Computed values

compound  case  method  remark  ΔM_spin of the FM slab upon adsorption [μB per molecule]
bare Co(0001)  ordered monolayer of the amine C12H27N (R-NH2 → RNH2*, R = dodecyl), 3.81 molecules per nm², 1 per cell  rev-vdW-DF2  not checked against measurements; uncertain by about 0.2 μB  -0.2